First-principles data

Task: estimate the r2SCANh result for ST12 Ge (+1% biaxial strain in the (001) plane).
Answer: calculated band gap 1.0 eV